First-principles data

Calculations on the Al₅Co (112̄0) surface [P3̄m1] (slab thickness = 8.4 Å) with r2SCAN yield a spin polarisation near the Fermi level of -17.10 % and a largest spin moment on one atom of 1.372 μB.

With r2SCAN, we obtain for the neutral Ni vacancy (V_Ni) (site 2 of 3) in Ni₉LaMg₂ [R3̄m] (36 atoms per supercell, pure elements as reference) a formation energy of 0.43 eV.

With r2SCAN, we obtain for the HfScGe₄ (010) surface [Amm2] (slab thickness = 3.8 Å) a mean distance to the nearest neighbour of 2.558 Å, a distance between the film's outermost nuclei of 5.399 Å and a shortest distance between two atoms of 2.444 Å.

With LAK, we obtain for In₃AlScYTe₆ [C2] (remark: doubtful: it includes the strain energy of another functional's geometry) an energy of mixing from YSc2In3Te6 and YAl2In3Te6 in the C2/m structure of 6.056 meV/atom.

Calculations on Ca2HFCl2 [P-4m2] with rVV10 yield a shear modulus (Hill average) of 28.04 GPa, a Young's modulus (Hill average) of 71.74 GPa, an elastic constant C11 of 100.5 GPa, an elastic constant C12 of 31.85 GPa, an elastic constant C13 of 42.92 GPa and an elastic constant C33 of 60.73 GPa.

Calculations on the GaHf₂N (101̄0) surface [P6₃/mmc] (slab thickness = 8.3 Å) with r2SCAN+SOC (remark: doubtful: it includes the strain energy of another functional's geometry) yield a surface energy of 2.39 J/m².

With PBEsol+DMFT, we obtain for Al on the Cu site (Al_Cu) in CuSr₂F₆ [Cmce] (site fraction 1/4) a largest lasting moment of a d shell in the paramagnet of 0.961 μB and a largest instantaneous moment of a d shell of 0.987 μB.

Calculations on the Zn₃Ni₇ (010) surface [C2/m] (slab thickness = 3.6 Å) with PBEsol+DMFT yield a largest lasting moment of a d shell in the paramagnet of 0.461 μB, a largest instantaneous moment of a d shell of 1.005 μB and a mass enhancement of the quasiparticles of 2.838.

Calculations on Pd on the Nb site (Pd_Nb) in 1T-niobium disulfide (site fraction 1/9) with GFN1-xTB (tight binding) (remark: doubtful: it relaxed to a cell whose proportions differ from the given one's by over 8%) yield a density of states within about 0.4 eV of the Fermi level of 0.882 states/eV per atom.

With vdW-DF3-opt2, we obtain for NbC [P63/mmc] a density of states within about 0.4 eV of the Fermi level of 0.392 states/eV per atom.

Calculations on ordered AlP₀.₂Sb₀.₈ [Cm] with r2SCAN yield a calculated widest gap near the Fermi level of 1.060 eV and a calculated gap between filled and empty levels of 1.060 eV.

Calculations on the RuBe₂ (101̄0) surface [P6₃/mmc] (slab thickness = 11.2 Å) with PBEsol yield a surface energy of 3.20 J/m².

With PBEsol, we obtain for the neutral Al vacancy (V_Al) in Al₂AuTi [P4/mmm] (32 atoms per supercell, pure elements as reference) a formation energy of 2.20 eV.

Calculations on Mo₄S₅Se₂Te [Pm] with SCAN+rVV10 yield a hole mass (harmonic mean over directions) of 0.953 m_e.

Calculations on CuAuO2 [P63/mmc] with optPBE-vdW yield a density of states within about 0.2 eV of the Fermi level of 0.790 states/eV per atom, a spin polarisation near the Fermi level of 9.35 % and a largest spin moment on one atom of 0.524 μB.

With PBEsol+DMFT, we obtain for TiCr₂NiO₆ [R3] a largest lasting moment of a d shell in the paramagnet of 2.910 μB and a largest instantaneous moment of a d shell of 3.057 μB.

With r2SCAN, we obtain for a (101) film of Hf3Zn2In (about 12 Å thick ({301} on the underlying tetragonal axes), with Cu for the outermost Zn) a work function of 3.99 eV.

With SCAN+rVV10, we obtain for Lu on the Bi site (Lu_Bi) in anti-ThCr2Si2-type BiLa₂O₂ (site fraction 1/5) (remark: doubtful: a missing or small moment may come from starting with too little spin, or none) a density of states within about 0.4 eV of the Fermi level of 0.205 states/eV per atom.

Calculations on the (110) surface of RbNa2Bi [Fm-3m] (11.3 Å film) with HSE06 yield a mean distance to the nearest neighbour of 3.305 Å, a distance between the film's outermost nuclei of 11.19 Å and a shortest distance between two atoms of 3.155 Å.

Calculations on the CrMoW (112̄0) surface [P3m1] (slab thickness = 6.5 Å) with HSEsol+SOC (remark: doubtful) yield a density of states within about 0.2 eV of the Fermi level of 0.596 states/eV per atom.

With AM05, we obtain for the Zn₂CdMg₂S₅ (100) surface [I4̄m2] (slab thickness = 7.8 Å) an electron affinity of 3.23 eV.

Calculations on SnRuMnTi [F4̄3m] with AM05 yield a density of states within about 0.4 eV of the Fermi level of 0.811 states/eV per atom, a spin polarisation near the Fermi level of -70.23 % and a largest spin moment on one atom of 1.065 μB.

With LDA, we obtain for Ge substituting for Ga in In3GaBi4 [P-43m] (1 in 4) a density of states within about 0.4 eV of the Fermi level of 0.477 states/eV per atom.

Calculations on a neutral Au vacancy (next to 1 Au, 4 Cu, 4 Sb and 1 Sn) in Au2Cu2SnSb [I4mm] (30-atom cell, from the pure elements) with r2SCAN+SOC (remark: doubtful: it includes the strain energy of another functional's geometry) yield a formation energy of 0.68 eV.

Calculations on the PtRu₂Ti₃ (110) surface [P4/mmm] (slab thickness = 8.8 Å) with vdW-DF2 (remark: doubtful: it includes the strain energy of another functional's geometry) yield a surface energy of 1.46 J/m².

With HISS, we obtain for NiUSrBaO₆ [F4̄3m] (remark: doubtful) a hole mass (harmonic mean over directions) of 1.119 m_e and a highest zone-centre vibration of the computed cell of 825.2 cm⁻¹.

Calculations on Ge substituting for Al in NiAs-type AlP [P63/mmc] (1 in 36) with LDA (remark: doubtful: it includes the strain energy of another functional's geometry) yield a substitution energy of 1.28 eV.

With HISS, we obtain for the SnRuCa (100) surface [P4/nmm] (slab thickness = 6.8 Å) a density of states within about 0.2 eV of the Fermi level of 0.389 states/eV per atom.

Calculations on the neutral Zn vacancy (V_Zn) in SnZn₂Se₄ [P4̄2m] (calculated in a cell of 28 atoms) with PBEsol yield a net spin moment of the cell of 2 μB and a largest spin moment on one atom of 0.289 μB.

Calculations on the AgYCaS₃ (010) surface [P2₁/m] (slab thickness = 7.8 Å) with PBEsol yield a surface energy of 0.78 J/m².

Calculations on an ultrathin sheet of Ga₂In₂S₃Se with HSE06@PBE (remark: doubtful) yield an ionization potential of 6.71 eV.

Calculations on the (100) surface of NpPd2Si2 [I4/mmm] (4.0 Å film) with PBEsol+SOC (remark: not the ground state; doubtful: differences from other cells or methods may come from unequal k-meshes, smearings or other settings) yield a largest spin moment on one atom of 3.486 μB and a largest orbital moment on one atom, in size of 3.486 μB.